Simulation summary

pyrite-type copper diselenide
functional: GGA-PBE
density of states within about 0.4 eV of the Fermi energy: 0.570 states/eV per atom

Bi4Au4Hf2SrBa (space group R3m, No. 160), on the lattice of BaSrHf2Pt4Bi4
functional: GGA-PBEsol
remark: doubtful
density of states within about 0.4 eV of the Fermi energy: 0.473 states/eV per atom

NbZrHf2O8 (space group Pmm2, No. 25), -0.75% uniaxial strain along [100]
functional: GGA-PBE
remark: doubtful
density of states within about 0.4 eV of the Fermi energy: 0.260 states/eV per atom

Mn5Si3 (space group P63/mcm, No. 193), -1.5% biaxial strain in the (0001) plane
functional: GGA-PBE
density of states within about 0.4 eV of the Fermi energy: 1.225 states/eV per atom
strain energy per atom: 8.507 meV/atom
average in-plane stress (tensile positive): -7.651 GPa

Ba3SrZr2Nb2O12 (space group I4mm)
functional: GGA-PBE
density of states within about 0.4 eV of the Fermi energy: 0.196 states/eV per atom

Al7NiPt2Ru4 (space group P4mm, No. 99)
functional: SCAN
density of states within about 0.4 eV of the Fermi energy: 0.413 states/eV per atom

Mo3TaS7Te (space group Cm, No. 8), -0.5% biaxial strain in the (100) plane
functional: PBE+D3(BJ)
density of states within about 0.4 eV of the Fermi energy: 0.264 states/eV per atom
strain energy per atom: 0.816 meV/atom
average in-plane stress (tensile positive): -1.230 GPa

NbW2RuO8 (space group Cmmm, No. 65), +3% uniaxial strain along [001]
functional: GGA-PBEsol
remark: doubtful
density of states within about 0.4 eV of the Fermi energy: 0.333 states/eV per atom

MoTiHf2O8 (space group Cm, No. 8)
functional: GGA-PBE
remark: doubtful: a missing or small moment may come from starting with too little spin, or none
density of states within about 0.4 eV of the Fermi energy: 0.444 states/eV per atom

Mn3CoCu2Al6 (space group P4/mmm), at 10 GPa
functional: GGA-PBEsol
density of states within about 0.4 eV of the Fermi energy: 0.498 states/eV per atom
spin polarization near the Fermi level: -38.95 %
largest local spin magnetic moment μ_spin: 1.827 Bohr magnetons

AlMo4Se8 (space group F-43m, No. 216), started as Imm2
functional: GGA-PBE
remark: doubtful: the cell's symmetry or starting geometry may have kept it from a lower structure
density of states within about 0.4 eV of the Fermi energy: 0.376 states/eV per atom
spin polarization near the Fermi level: -26.39 %
largest local spin magnetic moment μ_spin: 0.206 Bohr magnetons
energy relative to the F-43m phase: 0.00 meV/atom

Ni6Co2Si3Ge (space group P3m1, No. 156)
functional: GGA-PBE
density of states within about 0.4 eV of the Fermi energy: 0.636 states/eV per atom

Hg6SeTe5 (space group Cmmm, No. 65), on the lattice of Cd6SeTe5
functional: GGA-PBEsol
density of states within about 0.4 eV of the Fermi energy: 0.487 states/eV per atom

Nb5TaTiN7 (space group I4mm, No. 107), +1.2% shear strain between [001] and [100]
functional: GGA-PBE
density of states within about 0.4 eV of the Fermi energy: 0.452 states/eV per atom
strain energy per atom: 0.388 meV/atom
shear stress τ: 0.999 GPa

TiTa2Zr2Se10 (space group P3m1, No. 156)
functional: RPBE
density of states within about 0.4 eV of the Fermi energy: 0.366 states/eV per atom

SnFeGe (space group Ima2), spins alternating (110) planes
functional: r²SCAN
density of states within about 0.4 eV of the Fermi energy: 0.598 states/eV per atom
largest local spin magnetic moment μ_spin: 2.345 Bohr magnetons